Simulation summary

Q: What does r²SCAN give for the (001) surface of Ni3In2Bi2 (C2/m) (5.1 Å film)?
A: The surface formation energy is 0.4 J/m².

Q: What does GGA-PBE give for the (11-20) surface of CuPt-ordered InGaSb2 (R3m) (6.7 Å film) (remark: doubtful: it includes the strain energy of another functional's geometry)?
A: The surface formation energy is 0.4 J/m².

Task: estimate the GGA-PBE result for a (001)-oriented surface of brezinaite (Cr3S4) (C2/m) (10.8 Å thin film).
Answer: net magnetization 1.1 μB/atom

Task: estimate the r²SCAN result for a (100)-oriented surface of InScYN3 (C2/m) (9.8 Å thin film) (remark: doubtful: it includes the strain energy of another functional's geometry).
Answer: surface formation energy 2.4 J/m²

Task: estimate the r²SCAN result for a (110)-oriented surface of vacancy-ordered double perovskite PtCs2Br6 (11.7 Å thin film).
Answer: ionization potential 6.6 eV

Q: What does SevenNet-0 (machine-learned potential) give for Hf2CSi (Imm2)?
A: The formation enthalpy is -0.4 eV atom⁻¹.

Task: estimate the GGA-PBE result for a substitutional Cl impurity at the S site (ClS) (site 2 of 2) in α-NaS (with 16.7% chlorine) (remark: doubtful).
Answer: total spin magnetic moment of the cell 0.200 μ_B and largest on-site spin moment 0.081 μ_B

Q: What does LDA give for a (001)-oriented surface of NbInO4 (P2/c) (5.1 Å thin film)?
A: The calculated lowest direct bandgap is 2.611 eV.